{"formula": "KScSn2O6", "sg": "Amm2", "case": "external pressure of 4 GPa", "xc": "r2SCAN", "atomic volume [Å^3/atom]": 13}